Calculated properties

MnB in Cmcm, Lu substituting for Mn, 25% Lu by DFT (PBEsol) => electronic DOS in a window of about ±0.4 eV centered on the Fermi energy 0.578 states/eV per atom, near-EF spin polarization 12.58 %, net μ_spin per cell 3.614 Bohr magnetons, highest spin moment of any atom 1.322 Bohr magnetons
Sr-Al compound Sr5Al6 in P-6m2 by DFT (PBEsol) => electronic DOS in a window of about ±0.4 eV centered on the Fermi energy 0.618 states/eV per atom
ruthenium oxide (RuO3) in P6322 by hybrid DFT (HSE06) => electronic DOS in a window of about ±0.4 eV centered on the Fermi energy 0.313 states/eV per atom
Pd-Sn compound PdSn2 in Fm-3m by DFT (r2SCAN) (remark: doubtful) => electronic DOS in a window of about ±0.4 eV centered on the Fermi energy 0.339 states/eV per atom